Calculated properties

ωB97M-V//ωB97X-D3(BJ) run on gaseous Ta(O)H, name: hydridooxotantalum finished: tantalum 6s content of the orbital containing the added electron in the relaxed negative ion = 55 %, tantalum 5d content of the orbital containing the added electron in the relaxed negative ion = 20 %, hydrogen 1s content of the orbital containing the added electron in the relaxed negative ion = 6 %, fraction of the relaxed anion's excess-electron orbital outside the occupied free-atom shells = 17 %, √⟨r²⟩ of the excess-electron orbital at the anion's equilibrium structure = 2.2 Å
ωB97M-V//ωB97X-D3(BJ) run on gaseous Ta(SH)2, name: bis(sulfanyl)tantalum (remark: a ground state's spin is unsure) finished: tantalum 6s content of the orbital containing the added electron in the relaxed negative ion = 50 %, tantalum 5d content of the orbital containing the added electron in the relaxed negative ion = 39 %, hydrogen 1s content of the orbital containing the added electron in the relaxed negative ion = 4 %, fraction of the relaxed anion's excess-electron orbital outside the occupied free-atom shells = 4 %, √⟨r²⟩ of the excess-electron orbital at the anion's equilibrium structure = 2.1 Å